First-principles data

Task: estimate the r2SCAN with HSE06 band edges result for interstitial Ag in ZrO2 [P42/nmc] (remark: a lower state may be missing; a charge may not be stable; such peaks were too low in GaN).
Answer: emission peak if radiative (electron capture at charge +2) 3.10 eV